Computed values

[RPBE] Sn at the Σ5 (001) twist grain boundary in fcc Ir, Γ = 1/0.74 atoms/nm² (remark: the same calculation in r2SCAN missed its lab check): segregation energy from a substitutional site in bulk Ir (negative if bound) (most stable site) = -0.86 eV
[r2SCAN] Ti segregant at the Ta-terminated Ir(111)/WC-type TaN(0001) coincidence interface, substitution at the most compressed Ir site, coverage one solute per 1.02 nm², 16 and 13 surface cells matched, relative rotation 13.9°, TaN strained 2.7% and 2.7% (remark: not checked against measurements; an idealized interface, with no sites tried inside the TaN): segregation energy from a substitutional site in bulk Ir (negative if bound) = 0.31 eV
[r2SCAN] Zn at the coincidence heterointerface of Ir(111) on Si-terminated 3C-SiC(111), solute at the most open of the Ir sites, 0.77 nm² of interface per solute, matching 4:3 surface unit cells, rotated 30°, SiC at 1.9% and 1.9% strain (remark: not checked against measurements; an idealized interface, with no sites tried inside the SiC): segregation energy from a substitutional site in bulk Ir (negative if bound) = -0.50 eV
[r2SCAN] Cu at the coincidence interface of Ir(111) with bcc Ta(110), substituting on the most compressed Ir site, one solute atom per 0.77 nm², matched at 6:5 surface cells, rotated by 19.5°, Ta strained by 0.8% and -1.3% (remark: not checked against measurements; an idealized interface, with no sites tried inside the Ta): segregation energy from a substitutional site in bulk Ir (negative if bound) = -0.20 eV